First-principles data

crystal	case	method	remark	result
Fe5 on S-deficient monolayer MoS₂ (freestanding, one S vacancy per 16 top S sites)	most stable three-dimensional or standing geometry	r2SCAN+rVV10	-	shortest Fe-Fe distance within the cluster 2.30 Å; shortest distance to a surface S atom 2.24 Å; net Bader charge on the cluster 1.56 e; net Hirshfeld spin moment on the cluster 14.3 μB; adhesion energy against the free cluster frozen in this shape (positive if bound) 6.48 eV
InP(110)-supported Fe_2 cluster (bare support)	most stable structure found, including reactions with the surface	r2SCAN+rVV10	an atom lies within the surface; the lowest form lies wholly beneath the top layer; it reacts with the surface, and a lower structure may well be missing	shortest Fe-Fe distance within the cluster 2.47 Å; shortest distance to a surface P atom 2.35 Å; net Bader charge on the cluster 0.98 e; net Hirshfeld spin moment on the cluster 5.5 μB; adhesion energy against the free cluster frozen in this shape (positive if bound) 5.84 eV